{"compound": "Y2Ni4AsP3", "space_group": "P-4m2", "method": "DFT-r2SCAN", "volume [A^3/atom]": 14.6}
{"compound": "MgCu3Ga3 intermetallic", "space_group": "R-3", "method": "DFT-r2SCAN", "volume [A^3/atom]": 15.6}
{"compound": "SrCoNi intermetallic", "space_group": "Imma", "method": "DFT-r2SCAN", "volume [A^3/atom]": 17.4}
{"compound": "Gd3OSF5", "space_group": "Pm", "method": "DFT-r2SCAN", "volume [A^3/atom]": 14.6}
{"compound": "Ag2SbTe2", "space_group": "P-1", "method": "r²SCAN+rVV10", "volume [A^3/atom]": 28.1}
{"compound": "potassium promethium yttrium telluride (K3PmY2Te6)", "space_group": "C2/m", "method": "r²SCAN+rVV10", "volume [A^3/atom]": 35.5}
{"compound": "cesium potassium thallium chloride (CsKTlCl3)", "space_group": "P21/m", "method": "r²SCAN+rVV10", "volume [A^3/atom]": 34.3}
{"compound": "CaNb2F12", "space_group": "C2", "method": "r²SCAN+rVV10", "volume [A^3/atom]": 14.2}
{"compound": "lanthanum gold oxide (LaAuO)", "space_group": "R-3m", "method": "DFT-r2SCAN", "volume [A^3/atom]": 21.3}
{"compound": "Ca3Rh2Zn3 intermetallic", "space_group": "Pnma", "method": "DFT-r2SCAN", "volume [A^3/atom]": 21.2}
{"compound": "La2MgRu intermetallic", "space_group": "Cmcm", "method": "r²SCAN+rVV10", "volume [A^3/atom]": 29.1}
{"compound": "LaCu2Zn intermetallic", "space_group": "Pnma", "method": "DFT-r2SCAN", "volume [A^3/atom]": 18.3}
{"compound": "indium germanide (In4Ge)", "space_group": "C2/m", "method": "DFT-r2SCAN", "volume [A^3/atom]": 25.2}
{"compound": "KCrCl2F", "space_group": "P4/mmm", "method": "r²SCAN+U", "volume [A^3/atom]": 21.0}
{"compound": "strontium tantalum ruthenium arsenide (SrTaRuAs2)", "space_group": "I-4m2", "method": "DFT-r2SCAN", "volume [A^3/atom]": 21.1}
{"compound": "zirconium titanium silicide (Zr2TiSi2)", "space_group": "P4/mbm", "method": "DFT-r2SCAN", "volume [A^3/atom]": 17.8}